First-principles data

Compound, System, Method, Result
monoclinic HfO₂, "Hfᵢ defect, charge -1, spin 1/2, about C1 symmetry, nucleus: Hf with 7 O at 2.03 to 2.27 Å, 5.09 Å from the atom with the most spin", DD-PBE0 on HSE06 geometries, spin-up minus spin-down electron count in the atom's Voronoi cell 0.010 electrons
Si-I, "B_Si–Pt_Si pair, charge 0, spin 1/2, about C3v symmetry, nucleus: Pt with 1 B at 2.16 Å and 3 Si at 2.38 Å, part of the defect, 2.16 Å from the atom with the most spin", HSE06, spin-up minus spin-down electron count in the atom's Voronoi cell 0.144 electrons; s-orbital spin population in the atom's PAW sphere 0.012 electrons; site-projected net spin of p character (PAW sphere) 0.026 electrons; atomic d spin population ρ_d (PAW sphere) 0.007 electrons